Computed values

* cubic Sc3GaO [No. 221]: r2SCAN meta-GGA calculated VBM–CBM gap 0.00 eV